DFT-PBEsol run on hexagonal Mo3TiS8 in P-6m2, hexagonal finished: density of states within about 0.4 eV of the Fermi energy = 0.143 states/eV per atom
DFT-r2SCAN run on B2 MnZn in Pm-3m, cubic, -0.8% biaxial strain in the (001) plane finished: density of states within about 0.4 eV of the Fermi energy = 0.392 states/eV per atom, maximum local spin moment = 3.822 Bohr magnetons, E_strained − E_unstrained = 0.013 meV per atom, avg. in-plane stress (+ = tension) = -0.080 GPa; vs measured: unstrained Mn0.50Zn0.50 (alloy, β1, CsCl type, Pm-3m): ordered moment = 3.4 μB (for Mn, canted, total Mn moment, neutron diffraction)
DFT-PBEsol run on hexagonal Ta5MoN6 in P-6m2, hexagonal, +2.4% biaxial strain in the (0001) plane, other dimensions held finished: density of states within about 0.4 eV of the Fermi energy = 0.170 states/eV per atom, E_strained − E_unstrained = 30.96 meV per atom, avg. in-plane stress (+ = tension) = 18.74 GPa
DFT-PBE run on trigonal Pt9Al2Ge in P-3m1, trigonal, on the lattice of Ni9Al2Ge finished: density of states within about 0.4 eV of the Fermi energy = 0.289 states/eV per atom
DFT-r2SCAN run on monoclinic HfTi7Si7Ge in Pm, monoclinic, at 4.5 GPa finished: density of states within about 0.4 eV of the Fermi energy = 0.345 states/eV per atom
DFT-PBEsol run on trigonal ZrTa2C3 in P-3m1, trigonal finished: density of states within about 0.4 eV of the Fermi energy = 0.288 states/eV per atom
PBE+D3 run on trigonal GaB5N4P2 in P3m1, trigonal finished: density of states within about 0.4 eV of the Fermi energy = 0.072 states/eV per atom
DFT-r2SCAN run on monoclinic TiTa5Ru6 in P2/m, monoclinic, -1% biaxial strain in the (010) plane finished: density of states within about 0.4 eV of the Fermi energy = 0.556 states/eV per atom, E_strained − E_unstrained = 4.189 meV per atom, avg. in-plane stress (+ = tension) = -4.297 GPa
DFT-PBEsol run on trigonal ZrTaWC3 in P-3m1, trigonal, P-3m1 order with 0% unlike pairs finished: density of states within about 0.4 eV of the Fermi energy = 0.326 states/eV per atom, ΔE relative to the P3m1 configuration = 23.35 meV per atom
DFT-PBE run on Pd2Cd in P63/mmc finished: density of states within about 0.4 eV of the Fermi energy = 0.655 states/eV per atom
DFT (LDA) run on orthorhombic Ir8Ge3Si in Pmm2, orthorhombic finished: density of states within about 0.4 eV of the Fermi energy = 0.493 states/eV per atom
DFT-r2SCAN run on orthorhombic Hf3WO8 in Pmmm, orthorhombic, +3% biaxial strain in the (001) plane, other dimensions held (remark: doubtful: the average over energy may be far from the value at the Fermi level itself, and can even change the other way) finished: density of states within about 0.4 eV of the Fermi energy = 0.417 states/eV per atom
DFT-PBE run on Hf3ZrNb2N6 in P3m1 finished: density of states within about 0.4 eV of the Fermi energy = 0.389 states/eV per atom
DFT-PBEsol run on Cu2CoAl in P-3m1, +1.5% uniaxial strain along [0001] finished: density of states within about 0.4 eV of the Fermi energy = 0.706 states/eV per atom, maximum local spin moment = 1.717 Bohr magnetons
PW91 run on orthorhombic Ni5AuZn6 in Pmmm, orthorhombic, +1% uniaxial strain along [100] finished: density of states within about 0.4 eV of the Fermi energy = 0.344 states/eV per atom
BLYP run on monoclinic HfW2TiO8 in P2/m, monoclinic finished: density of states within about 0.4 eV of the Fermi energy = 0.522 states/eV per atom, spin polarisation of the electronic states near the Fermi level = 6.44 %, maximum local spin moment = 0.300 Bohr magnetons
DFT-PBE run on trigonal SnC9Si6 in P3m1, trigonal finished: density of states within about 0.4 eV of the Fermi energy = 0.135 states/eV per atom
DFT-PBE run on tetragonal Pt2NiCu9 in P4/mmm, tetragonal (remark: doubtful) finished: density of states within about 0.4 eV of the Fermi energy = 0.457 states/eV per atom
DFT (LDA) run on tetragonal VO2 in I4/m, tetragonal (remark: doubtful: the average over energy may be far from the value at the Fermi level itself, and can even change the other way) finished: density of states within about 0.4 eV of the Fermi energy = 0.505 states/eV per atom, spin polarisation of the electronic states near the Fermi level = 85.20 %
DFT-r2SCAN run on Na9Ga4 in Cmcm, +1% biaxial strain in the (001) plane (remark: doubtful) finished: density of states within about 0.4 eV of the Fermi energy = 0.370 states/eV per atom
DFT-PBE run on rhombohedral RuCoSi4 in R-3m, rhombohedral finished: density of states within about 0.4 eV of the Fermi energy = 0.428 states/eV per atom
AM05 run on monoclinic MnFe4Ni11 in Cm, monoclinic, +2.4% biaxial strain in the (010) plane finished: density of states within about 0.4 eV of the Fermi energy = 1.064 states/eV per atom, spin polarisation of the electronic states near the Fermi level = -49.61 %, maximum local spin moment = 3.146 Bohr magnetons
DFT (LDA) run on Fe in I4/mmm, +0.8% biaxial strain in the (001) plane finished: density of states within about 0.4 eV of the Fermi energy = 1.487 states/eV per atom, maximum local spin moment = 1.240 Bohr magnetons; vs measured: unstrained Fe (γ (fcc)): ordered moment = 0.7 μB (for Fe, precipitates in fcc copper, 1.5-4.6 K, neutron diffraction)
DFT (LDA) run on VMn3O8 in Pmmm, +0.5% biaxial strain in the (010) plane finished: density of states within about 0.4 eV of the Fermi energy = 0.358 states/eV per atom, spin polarisation of the electronic states near the Fermi level = 4.74 %, maximum local spin moment = 2.490 Bohr magnetons